With rMS-RPBEl, we obtain for TiHfSe<sub>2</sub>Te<sub>2</sub> (space group P-3m1, #164) (remark: doubtful: it includes the strain energy of another functional's geometry) an E<sub>f</sub> of -0.91 eV/atom.

With r2SCAN, we obtain for rocksalt yttrium monoselenide (at 3 GPa) (remark: without LO-TO splitting) a highest phonon wavenumber at q = 0 (without LO–TO splitting) of 220 cm^-1.

Calculations on NbInCN (space group P-6m2, #187) with TPSS yield an electronic density of states near the Fermi level (within about 0.2 eV) of 0.601 states/eV per atom.

Calculations on Ni<sub>2</sub>Co<sub>3</sub>IrTa<sub>2</sub> (space group Cmmm, #65) with vdW-DF-cx yield an electronic density of states near the Fermi level (within about 0.2 eV) of 0.677 states/eV per atom, a spin polarisation in the vicinity of the Fermi level of -41.97 % and a largest single-site spin moment (m<sub>max</sub>) of 0.421 Bohr magnetons.